Calculated properties

Crystal, Symmetry, Case, Theory, Remark, Result
AlNbO4 (aluminium niobate), I41md, shear strain of +1.5% between the [001] and [100] directions, MACE-MPA-0 (machine-learned potential), -, energy relative to the unstrained cell 0.783 meV/atom; shear stress 1.561 GPa
YAuSi, P63mc, -, vdW-DF2, doubtful: it includes the strain energy of another functional's geometry, formation energy -0.60 eV per atom
cubic perovskite CsYbCl3, Pm-3m, +2.4% uniaxial strain along [110], DFT (r2SCAN), without LO-TO splitting, highest zone-center phonon frequency 238 cm⁻¹
Ga2AsTe, R-3m, -, PET-MAD-S 1.6 (machine-learned potential), -, formation energy -0.15 eV per atom